Calculated properties

According to r²SCAN molecular dynamics, the recoil ejection of AlF from the surface of AlN(0001) at an F coverage of 3/4 relative to the outermost Al atoms (outward-normal kick to the whole AlF group incl. shared ligands, 3 Al-N and 1 F-Al bonds to the surface, Al 1.81 Å below the highest atom, 1.00 nm² cell, 0 K) (remark: not checked against measurements) has a residual outward E_trans of escaped AlF2 (est., E_recoil = 13.7 eV) of 0.31 eV and a residual outward E_trans of escaped AlF2 (est., E_recoil = 14.45 eV) of 0.89 eV.